{"formula": "Li2TaNbO6", "sg": "No. 146", "xc": "GGA-PBE", "mixing enthalpy with respect to R3c LiTaO3 and R3c LiNbO3 [meV/atom]": 2.257}